Simulation summary

At the rev-vdW-DF2 level, the elementary step Co(CH3CH(CH3)NC(CH2)NCH(CH3)CH3)_ad → Co_ad + CH3CH(CH3)NC(CH2)NCH(CH3)CH3_ad on silicon-terminated CoSi2(111) (remark: the saddle has no imaginary mode on a rigid slab; DFT didn't follow the whole path; the saddle is mainly another motion than the bond's breaking) shows a breaking Co-C bond distance at the TS of 2.02 Å, a q_ads(TS), net Bader charge of -1.04 e and a ΔZPE‡ (forward) of 0.00 eV.